Simulation summary

Formula & Symmetry & Case & Method & Result \\
\hline
monoclinic ZnAgAu$_{2}$ & C2/m, no. 12 & - & BEEF-vdW & mean atomic volume 17.8 Å³/atom \\
WZn2Ag & P4/mmm & - & GGA-PBEsol & minimum optical phonon frequency ω$_{min}$ at the Γ point (imaginary modes negative) 74.35 cm-1 \\
rhombohedral Au$_{6}$Nb$_{2}$Ta & R-3m, no. 166 & at 2 GPa & GGA-PBEsol & mean atomic volume 16.7 Å³/atom \\
monoclinic ordered ZrS$_{1.5}$Se$_{0.5}$ & C2/m, no. 12 & - & GW (G0W0@PBEsol) & computed minimum direct band gap 1.479 eV \\